Q: What does r2SCAN meta-GGA give for tetragonal niobium trialuminide [I4/mmm] (D0₂₂-type, [110] shear on (001), only the resolved shear stress nonzero) (remark: not checked against measurements; approximate; only a few wavevectors were tested)?
A: The true stress at the first instability (by a soft phonon) is 18.2 GPa and the engineering shear strain at the first instability is 20.5 %.

Task: estimate the r2SCAN meta-GGA result for cubic ruthenium [Fm-3m] (under equibiaxial tensile strain in the (100) plane, relaxed along the normal).
Answer: biaxial modulus (at small strain) 507 GPa